DFT results

r²SCAN predicts that Sc₄AuSnO [#63] has a calculated band gap with SOC of 0.00 eV.

r²SCAN predicts that LaTbOs₂P₂O₂ [#99] (remark: 4f levels left out) has a calculated band gap with SOC of 0.00 eV.

r²SCAN gives TaCrB₄ [#71] a calculated band gap with SOC of 0.00 eV.

HSE06 predicts that Au₄InBi₂Sb [#139] has a calculated band gap with SOC of 0.00 eV.

HSE06 gives Ba8As3PBr4 [R-3m] a calculated band gap with SOC of 1.74 eV.

r²SCAN predicts that Zr₅FeSb₃ [#193] has a calculated band gap with SOC of 0.00 eV.

r²SCAN predicts that SrMgAu₅ [#119] has a calculated band gap with SOC of 0.00 eV.

r²SCAN predicts that LaHfZn₂ [#123] has a calculated band gap with SOC of 0.00 eV.

r²SCAN gives ThMn₄Al₈ [#139] a calculated band gap with SOC of 0.00 eV.

r²SCAN predicts that SrPd₅Sb₂ [#71] has a calculated band gap with SOC of 0.00 eV.

r2SCAN+rVV10 gives Na₂Sn₃Te₆ [#12] a calculated band gap with SOC of 0.00 eV.

HSE06 predicts that Ga₄Bi₃As [#160] has a calculated band gap with SOC of 0.00 eV.